DFT results

Crystal, Symmetry, Theory, Result
Cr1 Cs1 F6 Mn1, P4_122, r2SCAN+U, largest altermagnetic splitting 0.14 eV; mean altermagnetic splitting 0.025 eV; lead of the best altermagnetic order over the best other 0.8 meV per magnetic atom
MnSiN2, Pna21, r2SCAN meta-GGA, largest altermagnetic splitting 0.15 eV; mean altermagnetic splitting 0.024 eV; lead of the best altermagnetic order over the best other 35.9 meV per magnetic atom
Fe1 Mo1 O4, I4_1md, r2SCAN+U, largest altermagnetic splitting 0.72 eV; mean altermagnetic splitting 0.202 eV; lead of the best altermagnetic order over the best other 23.4 meV per magnetic atom
Cu1 Ni1 O5 S1, C2/c, r2SCAN+U, largest altermagnetic splitting 0.42 eV; mean altermagnetic splitting 0.078 eV; lead of the best altermagnetic order over the best other 4.2 meV per magnetic atom
LiMnI3, P6322, r2SCAN+U+rVV10, largest altermagnetic splitting 0.40 eV; lead of the best altermagnetic order over the best other 4.7 meV per magnetic atom
F1 Mn1 O3 Ta1, P4_1, r2SCAN+U, largest altermagnetic splitting 0.29 eV; mean altermagnetic splitting 0.075 eV
Sr2MnAlO5, Ima2, r2SCAN+U, largest altermagnetic splitting 0.10 eV; mean altermagnetic splitting 0.013 eV; lead of the best altermagnetic order over the best other 0.0 meV per magnetic atom
Co1 Ge1 S4 Zn1, I-42m, r2SCAN meta-GGA, largest altermagnetic splitting 0.64 eV; mean altermagnetic splitting 0.152 eV; lead of the best altermagnetic order over the best other 0.3 meV per magnetic atom
Cs1 F5 Pd2, Imma, r2SCAN+rVV10, largest altermagnetic splitting 0.39 eV; mean altermagnetic splitting 0.050 eV; lead of the best altermagnetic order over the best other 2.6 meV per magnetic atom
Ca2LaRuO6, P21, r2SCAN meta-GGA, largest altermagnetic splitting 0.12 eV; mean altermagnetic splitting 0.021 eV; lead of the best altermagnetic order over the best other 0.4 meV per magnetic atom
NaMnO2, C2/c, r2SCAN meta-GGA, largest altermagnetic splitting 0.27 eV; mean altermagnetic splitting 0.104 eV; lead of the best altermagnetic order over the best other 0.1 meV per magnetic atom
Mn2 Na1 O6 Y1, R32, r2SCAN meta-GGA, largest altermagnetic splitting 0.18 eV; mean altermagnetic splitting 0.036 eV; lead of the best altermagnetic order over the best other 4.7 meV per magnetic atom
FeClF2, Cc, r2SCAN+U, largest altermagnetic splitting 0.23 eV; mean altermagnetic splitting 0.051 eV; lead of the best altermagnetic order over the best other 0.6 meV per magnetic atom
Fe1 H1 O2, I4_1md, r2SCAN+U, largest altermagnetic splitting 0.41 eV; mean altermagnetic splitting 0.071 eV; lead of the best altermagnetic order over the best other 19.3 meV per magnetic atom
Mn2 O5 V1, C2/c, r2SCAN+U, largest altermagnetic splitting 0.27 eV; mean altermagnetic splitting 0.080 eV; lead of the best altermagnetic order over the best other 4.3 meV per magnetic atom
As2 H1 Mn2 Rb1, I4mm, r2SCAN meta-GGA, largest altermagnetic splitting 0.84 eV; mean altermagnetic splitting 0.278 eV; lead of the best altermagnetic order over the best other 16.6 meV per magnetic atom
C3 Mn4 N6 O1, C2, r2SCAN meta-GGA, largest altermagnetic splitting 0.36 eV; mean altermagnetic splitting 0.054 eV; lead of the best altermagnetic order over the best other 15.4 meV per magnetic atom
KMnBr3, Pnma, r2SCAN+U+rVV10, largest altermagnetic splitting 0.09 eV; mean altermagnetic splitting 0.009 eV; lead of the best altermagnetic order over the best other 3.5 meV per magnetic atom
ramsdellite MnO2, Pnma, r2SCAN+U, largest altermagnetic splitting 0.23 eV; mean altermagnetic splitting 0.028 eV; lead of the best altermagnetic order over the best other 7.0 meV per magnetic atom
Cs1 Li1 Mn2 P2, P4/nmm, r2SCAN+rVV10, largest altermagnetic splitting 0.24 eV; mean altermagnetic splitting 0.069 eV; lead of the best altermagnetic order over the best other 0.4 meV per magnetic atom
Co2 Ge3 Se8, I-4, r2SCAN meta-GGA, largest altermagnetic splitting 0.57 eV; mean altermagnetic splitting 0.097 eV; lead of the best altermagnetic order over the best other 0.5 meV per magnetic atom
ZnMnO2, P41212, r2SCAN+U, largest altermagnetic splitting 0.24 eV; mean altermagnetic splitting 0.024 eV; lead of the best altermagnetic order over the best other 13.8 meV per magnetic atom
As1 Cu1 Fe1 O5, C2/c, r2SCAN meta-GGA, largest altermagnetic splitting 0.32 eV; mean altermagnetic splitting 0.078 eV; lead of the best altermagnetic order over the best other 13.5 meV per magnetic atom
KBaCuMn2S4, Cmme, r2SCAN meta-GGA, largest altermagnetic splitting 0.25 eV; mean altermagnetic splitting 0.034 eV; lead of the best altermagnetic order over the best other 1.0 meV per magnetic atom
Mn2PCl, P4mm, r2SCAN+rVV10, largest altermagnetic splitting 1.26 eV; mean altermagnetic splitting 0.468 eV; lead of the best altermagnetic order over the best other 18.1 meV per magnetic atom
GeRuO4, I41md, r2SCAN meta-GGA, largest altermagnetic splitting 0.52 eV; mean altermagnetic splitting 0.098 eV; lead of the best altermagnetic order over the best other 86.9 meV per magnetic atom
Cl5 Cr2 Cs2 F1, Cc, r2SCAN+U+rVV10, largest altermagnetic splitting 0.20 eV; mean altermagnetic splitting 0.045 eV; lead of the best altermagnetic order over the best other 7.5 meV per magnetic atom
LiNbO3-type NiTiO3, -, r2SCAN+U, largest altermagnetic splitting 0.19 eV; lead of the best altermagnetic order over the best other 2.5 meV per magnetic atom
Cu1 Lu2 O6 Ru1, P2_1/c, r2SCAN meta-GGA, largest altermagnetic splitting 0.27 eV; mean altermagnetic splitting 0.056 eV; lead of the best altermagnetic order over the best other 5.7 meV per magnetic atom
F3 Fe1 K1, I4/mcm, r2SCAN meta-GGA, largest altermagnetic splitting 0.03 eV; mean altermagnetic splitting 0.010 eV; lead of the best altermagnetic order over the best other 12.4 meV per magnetic atom
Mn2PN3, Cmc21, r2SCAN meta-GGA, largest altermagnetic splitting 0.24 eV; mean altermagnetic splitting 0.041 eV
Cl2 Fe1, Pnnm, r2SCAN+U+rVV10, largest altermagnetic splitting 0.38 eV; mean altermagnetic splitting 0.062 eV; lead of the best altermagnetic order over the best other 7.8 meV per magnetic atom